Calculated properties

Compound  System  Theory  Remark  Cl-Si ICOHP (avg.), added Cl attached to 1 Si [eV]  Mean Cl-Si bond order (ICOBI) for added Cl bonded to 1 Si
Si(100)-(2×1) slab with one H per dimer atom, after 5.1 HCl molecules per nm² are adsorbed  1.18 nm^2 surface supercell  r2SCAN+rVV10  a rebuilt layer, which a real surface needn't reach; from a provisional projection  -7.28  0.89